DFT results

crystal; space group; functional; result
Sn2In6Sr; #123; DFT-r2SCAN; "colour parameter L* 90; CIELAB a* 0.00; CIE b* 0.00; chroma in the CIE L*a*b* colour space 0.00"
V2Mn3Si3O12; #2; r2SCAN+U; "hole mass 20° off [111] 4.7 mₑ; hole effective mass at 2° from the c axis 5.6 mₑ; hole mass 3° off [1−10] 11 mₑ"
Ti6Ca2O11N2; #8; DFT-HSE06; "calculated minimum direct band gap 3.90 eV; calculated E_g (with SOC) 3.59 eV"
InCo4Y2Ge3; #115; DFT-r2SCAN; density of electronic states at ε_F 0.55 per eV per atom
SnNiTm; #62; DFT-r2SCAN; "per-atom electron population of the occupied Sn(5p) states 3.1; DOS-weighted average of E − E_F over occupied Sn 5p states -2.87 eV"
rubidium aluminium tungstate; #164; r2SCAN shifted to the HSE06 gap; "index of refraction at 589 nm for light polarized perpendicular to the c-axis 1.77; refractive index n_c at 589 nm 1.82"
Pd6BaAs2; #123; DFT-r2SCAN; "As NQCC (absolute value) 10.1 MHz; frequency of the uppermost As NQR line 5.05 MHz"
Ni2LaAs2; #139; DFT-r2SCAN; "colour parameter L* 71; CIELAB a* 9; CIE b* -2; chroma in the CIE L*a*b* colour space 9"